Simulation summary

Crystal, Symmetry, System, Functional, Remark, Result
"AlMe2(OiPr) adsorbed on Ru(0001), with a full layer of H in fcc hollows", -, "intact molecule, surface coverage 0.99 nm^-2", vdW-DF2, "not checked against measurements; counts from the monomer, though the vapour can be largely dimers; at best metastable, as a reacted form is lower in r2SCAN+rVV10", E_ad (negative values indicate attraction to the surface) -0.59 eV
AlH2(ads) → AlH(ads) + H(ads) on the Rh(111) surface, -, -, optB88-vdW//rev-vdW-DF2, the same calculation in rev-vdW-DF2 missed its lab check; a bond is so stretched that an adsorbate may be little more than its pieces, energy barrier for the surface reaction from the adsorbed initial state 0.04 eV
Si atom occupying an Ta site in amorphous Ta50C25N25, -, "sample mean, one value per site", r2SCAN, not checked against measurements; a learned potential made the glass; some hops don't start from their lowest state; some hops differ from the host atom's; sites were chosen for an easy hop of the host's atom, binding energy of the solute–V_Ta pair at neighbouring sites (positive = bound) 0.36 eV; vacancy-hop activation energy relative to Ta self-diffusion (migration barrier difference minus binding energy) -1.52 eV
ZrSi2, Cmcm, Zr vacancy, RPBE + dilute-defect thermodynamics, the same calculation in r2SCAN missed its lab check on diffusion in compounds, effective formation energy at 300 °C in the stoichiometric crystal 1.02 eV; effective formation energy at 300 °C with 0.2 at.% excess Si -0.01 eV; effective formation energy at 300 °C with 0.2 at.% excess Zr 3.05 eV
amorphous WO3 with 4.1 OH/nm² (model of the native oxide on W), -, "reaction [C4H12NSi]H* + MoO2Cl2 → [C4H12NSi]MoO2Cl* + HCl at a full inhibitor layer of bis(dimethylamino)dimethylsilane (bound by SiMe2(NMe2)2 + 2 H* → SiC4H13N* + C2H7N; 2.0 per nm²), 1.46 nm² slab cell, gas phase at 10 Pa", transition-state theory on ωB97M-V//r2SCAN+rVV10, "not checked against measurements; a product has no bond to the surface, and might desorb; from a constrained structure, not a true saddle; one patch of a glass that a learned potential made; other bonds change too; the reference layer relaxed to a lower form; with estimated vibrations", "base-10 logarithm of the per-site net rate in s⁻¹ at 250 °C, assuming no competing reactions -2.4; base-10 logarithm of the per-site net rate in s⁻¹ at 400 °C, assuming no competing reactions -2.0; base-10 logarithm of the per-site net rate in s⁻¹ at 550 °C, assuming no competing reactions -1.7"
the aqueous cleavage of the Si-O bond of Si(OH)2-O in the ring Si(OH)2O(SiH2O) (a cluster model of strained SiO2) by HF, -, "3 further explicit waters, etchant at 1 mol/L, associative path", ωB97M-V/SMD//B3LYP-D4, this method missed its lab check; the change with temperature is unreliable, ΔG‡ at 80 °C (maximum rise in G from the reactants or any prior minimum) 39.8 kJ/mol; log10 of the pseudo-first-order Eyring rate constant per bond in s⁻¹ at 80 °C and 1 mol/L etchant 7.0
α-cristobalite SiO2(101) with 4.9 Q³ silanols/nm², -, "Cl atom (in Cl2HOSi; bonded to Si; one of 2 alike) of the adsorbed product of the step O-SiCl3* + H2O → O-SiCl2(OH)* + HCl (earlier: SiCl4 binds at O-H and loses Cl as HCl), adsorption density 0.61 nm⁻²", r2SCAN ΔSCF on r2SCAN+rVV10 geometries, "its lab check passed, but had no case like this; the product may have lower forms", "E_B(Cl 2p3/2) (adsorbate-free surface E_vac = 0, calibrated to one experimental line) 205.90 eV"
InGaZnO4 in the amorphous phase, -, "Zn atom (bonded to 4 O; 3.80 Å from the defect) at an O vacancy holding one H (charge -1; as H on metal; the missing O was bonded to 1 In, 1 Ga and 1 Zn; nearest metals In at 1.6 Å, Ga at 1.7 Å, Zn at 2.5 Å, Zn at 2.7 Å and Ga at 3.7 Å)", r2SCAN, "not checked against measurements; a learned potential made the glass; metals trap two of the electrons, and in HSE06 such forms are almost never as stable as charge +1; without the cell's charged background, about 0.2 eV higher per unit of positive charge; with the core hole its sign may differ", initial-state Zn 1s binding energy relative to the average for zinc in the defect-free film 0.07 eV; initial-state chemical shift of the Zn 1s XPS binding energy from the same atom's defect-free value 0.06 eV
Mo(C6H6) on Mo/N-terminated β-Mo2N(001), -, -, optB88-vdW//rev-vdW-DF2, the same calculation in rev-vdW-DF2 missed its lab check, "ΔE_f (vs. Mo(s), CH4(g), H2(g)) 5.94 eV"
cubic CaCu4In, "F-43m, No. 216", "(110) single crystal, transport along [1-10], fully diffuse surface scattering (p = 0)", r2SCAN + a Boltzmann size-effect model, not checked against measurements; its bulk resistivity comes from a calculation that missed its lab check, electrical resistivity at T = 295 K for a square cross-section interconnect line with 5 nm width 37.2 uOhm cm; electrical resistivity at T = 295 K for a square cross-section interconnect line with 10 nm width 25.6 uOhm cm; electrical resistivity at T = 295 K for a square cross-section interconnect line with 20 nm width 19.8 uOhm cm
β-gallia, "C2/m, No. 12", "C interstitial defect (C_i), charge +2, C1 symmetry, atom: the defect's C, with 2 O and 1 Ga as neighbours", r2SCAN, -, "largest principal self-force constant with all other atoms frozen 65.1 eV/Å²; second-largest eigenvalue of the single-atom Hessian (all other atoms frozen) 53.0 eV/Å²; on-site IFC (softest axis, other atoms fixed) 9.23 eV/Å²"
elementary step SiBrI* → SiBr* + I* over the silicon-terminated (021) facet of C49-phase TiSi2 (axis convention a < c < b), -, -, harmonic transition-state theory on optB88-vdW//rev-vdW-DF2, the same calculation in rev-vdW-DF2 missed its lab check on barriers; the saddle has no imaginary mode on a rigid slab, "log10 k_fwd (s⁻¹) at 200 °C 12.2; log10 k_fwd (s⁻¹) at 300 °C 12.2; log10 k_fwd (s⁻¹) at 400 °C 12.2; log10 of the reverse rate constant in s⁻¹ at 300 °C, per site at unit coverages 5.4"
reaction Mo((CH3)3CN)* → Mo* + (CH3)3CN* on Si-terminated hexagonal MoSi2(10-11), -, -, r2SCAN+rVV10//rev-vdW-DF2, this method puts whole depositions too far uphill, Δ_rE for separately adsorbed species 0.90 eV
formation of PtH(CH3)2(NH2)(CO) from Pt(CH3)2(CO) and NH3 by gas-phase oxidative addition, -, -, ωB97X-D3(BJ), "a species has a lower, rearranged form", Pt Hirshfeld charge (product) 0.41 e
reaction NiOF(g) → NiO(g) + F(g), -, -, r2SCAN-D4//ωB97X-D3(BJ), not checked against measurements; the double hybrid and the other functionals disagree, D_0 4.71 eV
"deposition of IrSi(s) from IrF6(g) and 4/5 Si2H6(g), releasing 3/5 SiHF3(g) and 21/5 HF(g)", -, -, rev-vdW-DF2, "this method missed its lab check, putting depositions too far uphill", reaction energy without zero-point or thermal corrections -9.95 eV; reaction free energy at 200 °C with each gas at 1 bar -11.65 eV; reaction free energy at 300 °C with each gas at 1 bar -12.04 eV; reaction free energy at 400 °C with each gas at 1 bar -12.43 eV
amorphous indium gallium zinc oxide with an atomic ratio of In:Ga:Zn = 3:2:1, -, "O atom (bonded to 2 In and 1 Ga; 3.45 Å from the defect) at interstitial H (charge -1; as a hydroxyl; nearest metals Ga at 2.4 Å, In at 2.8 Å, In at 2.9 Å, In at 3.1 Å and Ga at 3.1 Å)", r2SCAN, "not checked against measurements; a learned potential made the glass; metals trap two of the electrons, and in HSE06 such forms are almost never as stable as charge +1; includes a lasting rearrangement of the glass; without the cell's charged background, about 0.2 eV higher per unit of positive charge; with the core hole its sign may differ", initial-state O 1s binding energy relative to the average for oxygen in the defect-free film -0.13 eV; initial-state chemical shift of the O 1s XPS binding energy from the same atom's defect-free value -0.01 eV
SnCl4 + SiHCl3 → Sn(SiCl3)Cl3 + HCl silylation transition state in the gas phase, -, singlet PES, ωB97X-D3(BJ), -, length of the breaking Sn–Cl bond 2.57 angstrom; MBO(Sn–Cl) for the breaking bond 0.58; length of the breaking H–Si bond 1.86 angstrom; MBO(H–Si) for the breaking bond 0.28; interatomic distance R(Sn-Si) of the incipient bond 2.82 angstrom; MBO(Sn···Si) for the bond being formed 0.55
gas-phase reaction WO(OtBu)4 → WO(OtBu)3 + OtBu, -, -, a collision-limit estimate on ωB97M-V//PBE0-D3(BJ), not checked against measurements, log10 of the upper limit to the high-pressure-limit rate constant (s⁻¹) at 200 °C -15.9; log10 of the upper limit to the high-pressure-limit rate constant (s⁻¹) at 300 °C -9.3; log10 of the upper limit to the high-pressure-limit rate constant (s⁻¹) at 400 °C -4.7
diamond-cubic Ge, Fd-3m, "C on Ge's site next to a vacancy of Ge, net spin 2 μB at charge -2 and 1 μB at charge -3", r2SCAN, the spin is unsure; depends on the cell's size; one charge would lose its carrier to a band; such values missed their lab check, "relaxation energy in charge state -2, from the equilibrium geometry of charge state -3 0.04 eV; S_HR in charge state -2, from the geometry of charge state -3 3.1; effective vibrational energy ħΩ of the charge -2 state along the -2/-3 configuration coordinate 13 meV; relaxation energy in charge state -3, from the equilibrium geometry of charge state -2 0.05 eV; S_HR in charge state -3, from the geometry of charge state -2 3.3; effective vibrational energy ħΩ of the charge -3 state along the -2/-3 configuration coordinate 14 meV"
cubic cobalt monosilicide, "P213, No. 198", substitutional Mg on the Co site (Mg_Co), RPBE, not checked against measurements; may not be converged with the cell's size, "formation energy above that of the most favorable Mg site, at the Co-rich extreme where the formation energy of a native defect falls to zero 2.91 eV; formation energy above that of the most favorable Mg site, at the Si-rich extreme where the formation energy of a native defect falls to zero 0.00 eV; formation energy above that of the most favorable Mg site, for chemical potentials at the middle of their allowed range 1.19 eV"
AlN(10-10) with adsorbed NH2 (one per top Al) and H (one per top N), -, "reaction N-AlEt2* + H → N-AlEt* + C2H6 (ligand's removal by a hydrogen atom; following N-H* + AlEt3 → N-AlEt2* + C2H6; the grafted Al is bonded to one N and one NH2 of the surface), cell cross-section 0.93 nm² parallel to the surface", r2SCAN+rVV10, not checked against measurements, "E_a (relative to the adsorbed state) 0.64 eV; ΔE_TS with reactants at infinite separation as reference 0.46 eV; E_a,rev (from adsorbed products) 2.10 eV; overall kinetic barrier for reaction and desorption (largest cumulative climb between any state and a later one) 0.64 eV"
the aqueous oxidation of the Ge-H bond of GeH2(SiH3)-H (a cluster model of SiGe) by peracetic acid, -, "3 further explicit waters, etchant at 1 mol/L, one-step oxidation", ωB97M-V/C-PCM//B3LYP-D4, "this method missed its lab check; probably too high, as this functional overestimates saddles with a long O-O bond", "ΔG(separated reactants → TS, 25 °C) for concerted formation of Ge–O and H–O and cleavage of Ge–H and O–O 140.7 kJ/mol"
diamond cubic silicon, "Fd-3m, No. 227", "substitutional Au impurity next to a C interstitial defect (Au_Si–C_i), 0 charge state, S = 3/2, symmetry close to Cs", r2SCAN on HSE06 geometries, such values missed their lab check; a state with opposed spins is lower; the ground state is unsure; not corrected for spin contamination; values under 150 MHz may be the supercell's, electron spin dipole-dipole part of the fine-structure parameter D -381 MHz; magnitude of the transverse zero-field splitting from dipolar spin-spin coupling alone 71 MHz
triclinic HZO, "P-1, No. 2", "substitutional W on the Hf site (W_Hf), atomically ordered alloy", DD-RSH-CAM, -, "r_min(W–O), charge state q = +2 1.84 angstrom; distance of the W atom from the lattice site, charge +2 0.04 angstrom; r_min(W–O), charge state q = +1 1.90 angstrom; distance of the W atom from the lattice site, charge +1 0.04 angstrom; r_min(W–O), charge state q = 0 2.01 angstrom; distance of the W atom from the lattice site, charge 0 0.04 angstrom"
polar orthorhombic hafnium dioxide, "Pca21, No. 29", "substitutional C on the O site next to a H interstitial defect (C_O–H_i), most favourable atomic arrangement for each defect charge", HSE06, not checked against measurements, "transition level ε(-/3-) measured from the VBM 4.95 eV; d(E_T − E_V)/dp, -1/-3 level 15 meV/GPa; rate of change with pressure of E_C − E_T for the (-1/-3) level -7 meV/GPa"
slab of hexagonal wurtzite Al0.75Sc0.25N(0001) in contact on both sides with the Zr-terminated surface of short-circuited ZrB2(0001) electrodes, -, "8-cation-layer monodomain film, minority cations ordered in zigzag chains, sharp interfaces, AlB2-structure ZrB2 electrodes strained to the film lattice", RPBE on r2SCAN+rVV10 geometries, "not checked against measurements; carriers spilled into the film in r2SCAN+rVV10, so barriers and fields reflect a pinned band edge, not the interface", electric field across the film thickness (negative when opposing the polarisation) 10.3 MV/cm
"V_O defect in amorphous In-Ga-Zn oxide, In/Ga/Zn = 10/1/1", -, -, r2SCAN, "a learned potential made the glass; not checked against measurements; the RPA puts such levels lower in energy; leaves out sites that trap nothing; some of its traps are shallow in r2SCAN, and may ionise in a larger cell", "standard deviation over sites of the Fermi level at which charge states +2 and 0 have equal formation energy 0.39 eV; site-to-site variation (standard deviation) of the +2/0 level, after any energetically favourable hop at each charge 0.29 eV; standard deviation over sites of the +2/0 transition level, both charges at one site 0.31 eV"
bare RuAl(110), -, "S atom (bonded to C, and to Ru and Al of the surface) of intact adsorbed COS, coverage 1.00 per nm²", PBEsol ΔSCF on r2SCAN+rVV10 geometries, "not checked against measurements; at best metastable, as a reacted form is lower", "chemical shift of the sulfur 2p3/2 binding energy relative to sulfur bonded to carbon in COS vapour, corrected by adding the work function of the adsorbate-free surface -4.08 eV"
the gas-phase dissociative electron attachment e⁻ + RuMeCl3 → RuMeCl2⁻ + Cl, -, -, CCSD(T)//ωB97X-D3(BJ), not checked against measurements; some of this molecule's thresholds have a large triples correction; a ground state's spin is unsure, thermodynamic energy threshold E_thr at 0 K -0.02 eV
Σ3(11-1)/(-1-15)[1-10] asymmetric tilt boundary of body-centered cubic molybdenum, -, -, r2SCAN, -, "largest interstitial site radius, taken to the nearest atomic centre rather than the atom's surface 2.07 angstrom"
"HfO2 (polar orthorhombic, Pca2_1) co-doped with La on 3.12% and Al on 3.12% of cation sites, with charge-compensating vacancies on 1.56% of the O sublattice", -, "unstressed, one Hf30LaAlO63 SQS, uniform polarization inversion, polar → tetragonal → reversed polar", r2SCAN+rVV10, not checked against measurements; the tetragonal structure is distorted, "polarization reversal barrier 54.3 meV per formula unit; energy of the switched state referenced to the as-built state, dopants staying on the same sites 26.4 meV per formula unit; half the switched polarization along c 48.8 μC cm⁻²"